[transition-state theory on rev-vdW-DF2//r2SCAN+rVV10] Si(111), with one H on each top Si atom, etch step (*Si)Si(OH)3 + H2O(g) → *SiH + Si(OH)4(g) (H2O breaking the last Si-Si back bond), 1.15 nm² cell (remark: r2SCAN+rVV10 missed its lab check on barriers; the reference surface relaxed to a lower form): log10 of the reaction rate per free site (s⁻¹) from the gas at 1 Torr and 25 °C = -15.0, log10 of the reaction rate per free site (s⁻¹) from the gas at 1 Torr and 250 °C = -7.8, log10 of the reaction rate per free site (s⁻¹) from the gas at 1 Torr and 600 °C = -3.8, common logarithm of the elementary-step rate constant in s⁻¹ at 25 °C, referenced to the adsorbed state = -11.0, common logarithm of the elementary-step rate constant in s⁻¹ at 250 °C, referenced to the adsorbed state = -1.1, common logarithm of the elementary-step rate constant in s⁻¹ at 600 °C, referenced to the adsorbed state = 4.2
[transition-state theory on HSE06-D3(BJ)//r2SCAN+rVV10 with a ωB97M-V cluster correction] amorphous SiO2 with a surface Si-CH3 density of 4.1 nm⁻², etch step (*O)2Si(CH3)2 + H2O(g) → (*O)Si(CH3)2(OH) + *OH (H2O breaking the Si-O back bond), at the Si atom initially bonded to two O (1.64, 1.65 Å) and two C (1.84, 1.85 Å), 1.64 Å bond cleaved, 1.45 nm² surface cell (remark: r2SCAN+rVV10 missed its lab check on barriers; a higher saddle may lie on the way; may include the release of crowding strain; one patch of a glass that a learned potential made; one site of one small amorphous model): log10 of the reaction rate per free site in s⁻¹ from the gas phase at 1 Torr and 25 °C = -18.0, log10 of the reaction rate per free site in s⁻¹ from the gas phase at 1 Torr and 250 °C = -9.3, log10 of the reaction rate per free site in s⁻¹ from the gas phase at 1 Torr and 600 °C = -4.6, decadic logarithm of the barrier-crossing rate constant in s⁻¹ from the adsorbed state at 25 °C = -14.3, decadic logarithm of the barrier-crossing rate constant in s⁻¹ from the adsorbed state at 250 °C = -3.3, decadic logarithm of the barrier-crossing rate constant in s⁻¹ from the adsorbed state at 600 °C = 2.6